Simulation summary

formula & space group & case & theory & result \\
\hline
cubic carbon & No. 227 & S on a lattice site (S$_\text{C}$), charge +1, spin 1/2, about C3v symmetry, nucleus: C with 4 C at 1.53 to 1.54 Å, 3.82 Å from the atom with the most spin, mean of 3 alike & DD-PBE0 on HSE06 geometries & isotropic ¹³C hyperfine coupling constant 16.2 MHz; dipolar part of the ¹³C hyperfine interaction, (A∥ − A$_{iso}$)/2 1.27 MHz; spin-up minus spin-down electron count in the atom's Voronoi cell 0.011 electrons \\
4H-carborundum & No. 186 & pair made of C-site Cl and Si-site vanadium, 4H polytype, charge +2, spin 1, on the quasi-cubic site of C and the quasi-cubic site of Si, about C3v symmetry, nucleus: C with 3 Si at 1.84 to 1.85 Å and 1 V at 1.98 Å, 1.98 Å from the atom with the most spin, mean of 3 alike & HSE06 & isotropic ¹³C hyperfine coupling constant -10.6 MHz; dipolar part of the ¹³C hyperfine interaction, (A∥ − A$_{iso}$)/2 1.66 MHz; spin-up minus spin-down electron count in the atom's Voronoi cell 0.002 electrons; s contribution to the site's PAW-sphere spin magnetisation -0.003 electrons; spin-up minus spin-down p occupation in the atom's PAW sphere -0.014 electrons \\